A freestanding sheet of tungsten(IV) sulfide (WS2) (uniaxial strain of +3% parallel to the shortest primitive vector) was studied in PBE, where its electron affinity equals 4.08 eV.
Within HSE06@PBE, a freestanding sheet of GaIn3SSe3 (biaxial strain ε_∥ = -2.4%) (remark: doubtful) is found to have an electron affinity of 3.54 eV.
A freestanding sheet of Pt2S2SeSnTe3 (uniaxial strain of +2.4% parallel to the shortest primitive vector) was studied in r2SCAN+rVV10 (remark: doubtful), where its electron affinity equals 4.21 eV.
Within PBEsol, a freestanding sheet of Pb2SSe (remark: doubtful) is found to have an electron affinity of 3.15 eV.